First-principles data

Ru(0001), with a quarter layer of O in hcp hollows (2×2), surface Ru atom (bonded to 9 Ru, and to N of the adsorbate; 1.1 Å below the adsorbate-free surface's top heavy atom) beside the adsorbed product of the step SiMe3(NMe2) → SiMe3* + NMe2*, coverage 0.99 per nm² / r²SCAN on r²SCAN+rVV10 geometries (remark: the product may have lower forms) / ground-state partial charge on Ru from Bader analysis: 0.15 e / Bader charge of Ru with the core hole (hole charge included): -0.15 e